First-principles data

## SnO2 (tin oxide) (P3221), (0001)-oriented surface, 14.6 Å thin film
r2SCAN meta-GGA results
surface energy: 0.66 J/m²

## PtPdGeSi (Pmc21), (010) surface, 18.3 Å film
PET-OMAD-S (machine-learned potential) results
surface energy: 1.65 J/m²

## PbCaH4 (lead calcium hydride) (Pmn21), (100)-oriented surface, 9.0 Å thin film
PET-OMAD-S (machine-learned potential) results
surface energy: 0.32 J/m²

## δ-Pd2Al3 (P-3m1), (0001) surface, 5.2 Å film
GGA-PBE results
surface energy: 1.35 J/m²

## CsBiF6 (cesium bismuth fluoride) (R-3), (11-20)-oriented surface, 8.2 Å thin film
SevenNet-0 (machine-learned potential) results
surface energy: 0.05 J/m²

## LaIrSi3 (I4mm), (100) surface, 8.6 Å film
PET-OMat-S (machine-learned potential) results
surface energy: 1.20 J/m²

## NiAl4 (I4/m), (001) surface, 9.7 Å film
revPBE results
remark: doubtful: it includes the strain energy of another functional's geometry
surface energy: 0.81 J/m²

## tr3-CaSi2 (11-20), 3.8 Å thin film
vdW-DF results
surface energy: 0.94 J/m²